DFT results

Q: What does r2SCAN ΔSCF give for the nearest metal to an H on metal at an O vacancy holding one H (charge -1; with two electrons trapped on metals) in InGaZnO4 in the amorphous phase (remark: not checked against measurements; a learned potential made the glass; without the cell's charged background, about 0.2 eV higher per unit of positive charge; most sites may ionize in a larger cell; some sites include a lasting rearrangement of the glass; most sites are probably less stable than at charge +1)?
A: The In 3d XPS binding-energy shift from the element's average in the defect-free film (lowest of 13 sites occupied by In) is -0.44 eV, the In 3d chemical shift with respect to the average In 3d binding energy in the defect-free film, highest of 13 sites where that atom is indium is 0.34 eV, the mean core-level binding-energy shift ΔEB of In 3d (5 sites bonded to 4 O and 1 H, zero at the In average of the defect-free film) is -0.12 eV and the mean core-level binding-energy shift ΔEB of In 3d (6 sites bonded to 5 O and 1 H, zero at the In average of the defect-free film) is -0.28 eV.

Task: estimate the HSE06 ΔSCF on r2SCAN geometries result for an In atom (with a share of the trapped electrons; neighbours O at 2.11, 2.12 and 2.21 Å; nearest metal Zn at 2.66 Å; 4.05 Å from the defect) at interstitial H (charge -1; as a hydroxyl; nearest metals Zn at 2.5 Å, Zn at 2.6 Å, In at 2.6 Å, In at 2.8 Å and Ga at 2.8 Å) in amorphous 2:1:1 indium-gallium-zinc oxide (remark: not checked against measurements; a learned potential made the glass; metals trap two of the electrons, and in HSE06 such forms are almost never as stable as charge +1; includes a lasting rearrangement of the glass; without the cell's charged background, about 0.2 eV higher per unit of positive charge).
Answer: In 3d core-level shift (CLS) from the mean In binding energy in the pristine film -0.19 eV

Task: estimate the HSE06 ΔSCF on r2SCAN geometries result for a random atom in amorphous 2:1:2 indium-gallium-zinc oxide (defect-free) (remark: not checked against measurements; a learned potential made the glass).
Answer: In 3d BE shift vs. the defect-free film's In mean (highest of 8 sites) 0.21 eV, In 3d XPS BE shift variability between sites (1 SD, n = 8) 0.22 eV, mean O 1s core-level binding-energy shift over 32 sites (relative to the O mean in the defect-free film) -0.09 eV, O 1s core-level binding energy shift relative to the O average in the defect-free film (minimum over 32 sites) -0.72 eV, O 1s BE shift vs. the defect-free film's O mean (highest of 32 sites) 0.53 eV and O 1s XPS BE shift variability between sites (1 SD, n = 32) 0.32 eV

Task: estimate the LAK ΔSCF on r2SCAN geometries result for an In atom (with a share of the trapped electrons; neighbours O at 2.07, 2.16, 2.25 and 2.55 Å; nearest metal Ga at 2.57 Å; 5.26 Å from the defect) at interstitial H (charge -1; as a hydroxyl; nearest metals In at 2.6 Å, Ga at 2.7 Å, In at 2.7 Å, In at 3.1 Å and Zn at 3.2 Å) in amorphous 10:1:1 indium-gallium-zinc oxide (remark: not checked against measurements; a learned potential made the glass; metals trap two of the electrons, and in HSE06 such forms are almost never as stable as charge +1; includes a lasting rearrangement of the glass; without the cell's charged background, about 0.2 eV higher per unit of positive charge).
Answer: In 3d core-level shift (CLS) from the mean In binding energy in the pristine film -0.19 eV

Q: What does HSE06 ΔSCF on r2SCAN geometries give for an In atom (with a share of the trapped electrons; neighbours O at 2.07, 2.13 and 2.32 Å; nearest metal In at 2.99 Å; 2.37 Å from the defect) at an O vacancy holding one H (charge -1; as H on metal; the missing O was bonded to 3 In; nearest metals In at 2.1 Å, In at 2.4 Å, In at 2.5 Å, In at 3.2 Å and In at 3.6 Å) in amorphous In2O3 (remark: not checked against measurements; a learned potential made the glass; it may ionize in a larger cell; metals trap two of the electrons, and in HSE06 such forms are almost never as stable as charge +1; includes a lasting rearrangement of the glass; without the cell's charged background, about 0.2 eV higher per unit of positive charge)?
A: The In 3d core-level shift (CLS) from the mean In binding energy in the pristine film is -0.68 eV.

Q: What does HSE06 ΔSCF on r2SCAN geometries give for an In atom (with a share of the trapped electrons; neighbours O at 2.08, 2.22, 2.28 and 2.59 Å; nearest metal In at 2.84 Å; 2.0 Å from the defect) at an O vacancy (charge 0; the missing O was bonded to 3 In and 1 Ga; nearest metals In at 2.0 Å, In at 2.1 Å, In at 2.3 Å, Ga at 2.6 Å and In at 3.5 Å) in amorphous In-Ga-Zn oxide (In:Ga:Zn = 5:1:3) (remark: not checked against measurements; a learned potential made the glass; it may ionize in a larger cell)?
A: The In 3d core-level shift (CLS) from the mean In binding energy in the pristine film is -0.47 eV.

Task: estimate the r2SCAN ΔSCF result for an In atom (with a share of the trapped electrons; neighbours O at 2.08, 2.20, 2.21 and 2.28 Å; nearest metal Zn at 2.98 Å; 2.12 Å from the defect) at an O vacancy (charge 0; the missing O was bonded to 4 In; nearest metals In at 2.0 Å, In at 2.1 Å, In at 2.3 Å, In at 2.4 Å and In at 3.5 Å) in amorphous In-Zn-O with In:Zn = 5:1 (remark: not checked against measurements; a learned potential made the glass; it may ionize in a larger cell).
Answer: In 3d core-level shift (CLS) from the mean In binding energy in the pristine film -0.60 eV

Task: estimate the r2SCAN ΔSCF result for an In atom (neighbours O at 2.06, 2.06 and 2.11 Å; H at 1.73 Å; nearest metal Zn at 3.17 Å; 1.73 Å from the defect) at an O vacancy holding two H (charge 0; as two H on metals; the missing O was bonded to 4 In; nearest metals In at 2.1 Å, In at 2.2 Å, In at 2.6 Å, In at 2.6 Å and In at 3.3 Å) in amorphous 4:2:3 indium-gallium-zinc oxide (remark: not checked against measurements; a learned potential made the glass).
Answer: In 3d core-level shift (CLS) from the mean In binding energy in the pristine film 0.01 eV